reaction MoHCp2* → MoCp2* + H* on Si-terminated Mo3Si(110) / harmonic transition-state theory on rev-vdW-DF2 (remark: this method missed its lab check on barriers; an adsorbate's ring lies on the surface, and has nearly left its metal) / log10 of the backward rate constant in s⁻¹ (300 °C, per site at unit coverages): 10.0
reaction TiCpCl3* + SiI3* → TiCpCl2* + SiClI3* on Si/Ti-terminated Ti5Si3(0001) / harmonic transition-state theory on r2SCAN+rVV10//rev-vdW-DF2 (remark: the same calculation in rev-vdW-DF2 missed its lab check on barriers; run without spin, with rev-vdW-DF2's change with spin added; the program warned about an electronic state; an adsorbate's ring lies on the surface, and has nearly left its metal; an adsorbed state has a lower form, perhaps behind a barrier; a pose with a barely broken bond is lower; the path may rise further; a much lower path may exist; only an estimate, as no saddle converged; further bonds break past the saddle) / log10 of the backward rate constant in s⁻¹ (300 °C, per site at unit coverages): 2.9
reaction Zr(Cp)* + H* → Zr* + CpH* on Al-terminated D023-ZrAl3(110) / harmonic transition-state theory on rev-vdW-DF2 (remark: this method missed its lab check on barriers; only an estimate, as no saddle converged) / log10 of the backward rate constant in s⁻¹ (300 °C, per site at unit coverages): 2.3
the reaction Rh(MeCp)* → Rh(cyclo[C(CH2)CHCHCHCH])* + H* on Rh(100) / harmonic transition-state theory on optB88-vdW//rev-vdW-DF2 (remark: the same calculation in rev-vdW-DF2 missed its lab check on barriers; an adsorbate's ring lies on the surface, and has nearly left its metal; the barrier may be too low, as DFT didn't follow the whole path) / log10 of the backward rate constant in s⁻¹ (300 °C, per site at unit coverages): 4.7
the reaction Ir(CH2CHCHCH2)(Cp)* → Ir(CH2CHCHCH2)* + (Cp)* on Ir(100) / harmonic transition-state theory on RPBE//rev-vdW-DF2 (remark: no saddle was found on the path) / log10 of the backward rate constant in s⁻¹ (300 °C, per site at unit coverages): -19.7 / log10 of the reaction probability per collision from the gas (300 °C): -7.7
SiH3CH3* → CH3* + SiH3* on Co-precovered, Si-terminated CoSi2(111) (5.4 Co/nm²), surface cell area 1.12 nm² / harmonic transition-state theory on r2SCAN+rVV10//rev-vdW-DF2 (remark: the same calculation in rev-vdW-DF2 missed its lab check on clean surfaces' barriers; may include the slab's own magnetism; the program warned about an electronic state; only an estimate, as no saddle converged) / log10 of the backward rate constant in s⁻¹ (300 °C, per site at unit coverages): 1.8
reaction Ni(tmeda)Cl* + Al(C2H5)3Cl* → Ni(tmeda)(C2H5)Cl* + Al(C2H5)2Cl* on Al-terminated Ni2Al3(10-11), tmeda: tetramethylethylenediamine / harmonic transition-state theory on optB88-vdW//rev-vdW-DF2 (remark: the same calculation in rev-vdW-DF2 missed its lab check on barriers; a bond is so stretched that an adsorbate may be little more than its pieces; a pose with a barely broken bond is lower; the path may rise further; only an estimate, as no saddle converged) / log10 of the backward rate constant in s⁻¹ (300 °C, per site at unit coverages): 8.4
reaction Al(CH3)3* → Al(CH3)2* + CH3* on Al-terminated γ-TiAl(110) precovered with 8.8 Cl per nm², surface cell area 1.37 nm² / harmonic transition-state theory on RPBE//rev-vdW-DF2 (remark: the surface itself rearranges; the layer rearranges into a lower form than its reference; the layer has a lower arrangement that the search missed; counts from the reactant's rearranged layer; the search may have missed a lower arrangement of the layer; may include a further rebuilding of the surface; the layer is metastable) / log10 of the backward rate constant in s⁻¹ (300 °C, per site at unit coverages): 3.2